one Pt atom adsorbed on the Cu(110) slab with an applied equibiaxial tensile strain of 1.5% by DFT-PBEsol (remark: not checked against measurements) → lowest-barrier direction's hop activation energy 0.510 eV, Ea for hopping along the second-fastest diffusion direction 2.054 eV, E_exch, barrier for swapping with a top-layer atom 0.370 eV
a single Na adatom on bare monoclinic ZrO2(-111) by r2SCAN+rVV10 (remark: this method missed its lab check on barriers) → lowest-barrier direction's hop activation energy 0.507 eV, Ea for hopping along the second-fastest diffusion direction 0.630 eV
isolated Ru adatom on Ta(110) whose top layer contains Ge at a fraction of 1/4 by RPBE (remark: not checked against measurements; a lower route may have been missed; probably depends on the cell's size; the clean slab's structure differs between functionals; the added element's arrangement is assumed) → lowest-barrier direction's hop activation energy 1.030 eV
Mn monomer on Pt(100) by RPBE (remark: the same calculation in r2SCAN+rVV10 missed its lab check on barriers) → lowest-barrier direction's hop activation energy 0.827 eV, E_exch, barrier for swapping with a top-layer atom 0.544 eV
Cr monomer on Rh(100) by DFT-PBEsol (remark: the same calculation in r2SCAN+rVV10 missed its lab check on barriers; functionals disagree on its spin) → lowest-barrier direction's hop activation energy 0.765 eV, E_exch, barrier for swapping with a top-layer atom 0.766 eV
single Si adatom on 1L h-BN by DFT-PBEsol (remark: the same calculation in r2SCAN+rVV10 missed its lab check on barriers) → lowest-barrier direction's hop activation energy 0.573 eV
lone Cr ad-atom directly on GaN(10-10), with no layer in between by r2SCAN+rVV10 (remark: this method missed its lab check on barriers; a lower site may have been missed; the adatom is metastable, as it's lower once it enters or rearranges the surface; assumes that the spin changes freely along the path) → lowest-barrier direction's hop activation energy 0.387 eV, Ea for hopping along the second-fastest diffusion direction 1.225 eV
lone Ta ad-atom directly on TiC(100), with no layer in between by r2SCAN+rVV10 (remark: this method missed its lab check on barriers) → lowest-barrier direction's hop activation energy 1.045 eV
single Al adatom on bare rutile TiO2(110) by rev-vdW-DF2 (remark: the same calculation in r2SCAN+rVV10 missed its lab check on barriers; the adatom is metastable, as it's lower once it enters or rearranges the surface; depends on the slab's thickness) → lowest-barrier direction's hop activation energy 0.440 eV, Ea for hopping along the second-fastest diffusion direction 1.802 eV
a single Al adatom on Al(111) with Cr in a quarter of its top layer by DFT-PBEsol (remark: not checked against measurements; the added element's arrangement is assumed) → lowest-barrier direction's hop activation energy 0.288 eV, E_exch, barrier for swapping with a top-layer atom 0.226 eV
In monomer on Nb(110) by DFT-PBEsol (remark: the same calculation in r2SCAN+rVV10 missed its lab check on barriers) → lowest-barrier direction's hop activation energy 0.142 eV
one Mn atom adsorbed on the Ni(111) slab with an applied equibiaxial tensile strain of 1.5% by RPBE (remark: not checked against measurements) → lowest-barrier direction's hop activation energy 0.065 eV
a single Rh adatom on monolayer MoSe2 by HSE06//r2SCAN+rVV10 (remark: the same calculation in r2SCAN+rVV10 missed its lab check on barriers) → lowest-barrier direction's hop activation energy 0.662 eV
lone Cl ad-atom directly on InAs(110), with no layer in between by r2SCAN+rVV10 (remark: this method missed its lab check on barriers) → lowest-barrier direction's hop activation energy 0.331 eV, Ea for hopping along the second-fastest diffusion direction 0.942 eV
O monomer on Hf(0001) by DFT-PBEsol (remark: the same calculation in r2SCAN+rVV10 missed its lab check on barriers) → lowest-barrier direction's hop activation energy 0.846 eV
isolated Au atom adsorbed on graphene at +3% biaxial strain by DFT-PBEsol (remark: the same calculation in r2SCAN+rVV10 missed its lab check on barriers) → lowest-barrier direction's hop activation energy 0.036 eV